{"formula": "CeHgN2", "sg": "R-3m", "case": "temperature: 300", "xc": "Boltzmann equation in r2SCAN", "mean lattice thermal conductivity in r2SCAN at 300 K [W/(m K)]": 19.5}